At the PBEsol ΔSCF on r2SCAN geometries level, a defect pair of the S vacancy and a substitutional Nb impurity at the W site (VS–NbW) in 2H-WS2 (No. 194) (2H polytype, at the measured lattice, charge -1, atom: Nb with 5 S at 2.42 to 2.44 Å and 2 W at 3.05 Å, part of the defect) (remark: such values missed their lab check, which had only other elements) shows a Nb 3d XPS chemical shift vs. Nb on the W site (q = -1) of 0.04 eV.